Calculated properties

At the PBEsol level, Co4 Fe3 Pd1 (Pm) (biaxial ε∥ = +1.5%, (001) plane) shows a unit-cell edge length a of 5.754 Å, a unit cell dimension b of 2.818 Å, a c of 5.656 Å, a crystallographic density Dx of 9.227 g cm⁻³, a mean nearest-neighbour distance of 2.410 Å and a shortest Pd nearest-neighbour distance of 2.539 Å.